DFT results

Compound  Space group  System  Functional  N(E) within ~0.2 eV of EF [states/eV per atom]
YPtGa4  Cmcm  (110) surface, 12.2 Å film  GGA-PBEsol  0.393
BaZn(110) slab  Pm-3m  16.9 Å film  vdW-DF3-opt1  0.908